Simulation summary

SrMg3PbN4 (space group P1) (Cm order with 36% unlike pairs) was studied in GGA-PBEsol (remark: doubtful: it relaxed to a cell whose proportions differ from the given one's by over 8%), where its total energy with respect to the Cm configuration with 46% unlike-atom pairs equals -0.001 meV per atom.
triclinic lead cadmium zinc selenide (PbCd$_{2}$ZnSe$_{4}$) (space group P1, No. 1) (ordering with Cm symmetry, 54% of pairs unlike) was studied in r²SCAN, where its total energy with respect to the Cm configuration with 46% unlike-atom pairs equals -9.633 meV per atom.
Within r2SCAN+rVV10, triclinic Pt$_{2}$S$_{2}$SeTe (space group P1, No. 1) (ordering with P1 symmetry, 50% of pairs unlike) (remark: doubtful: it includes the strain energy of another functional's geometry) is found to have a total energy with respect to the Cm configuration with 46% unlike-atom pairs of -1.578 meV per atom.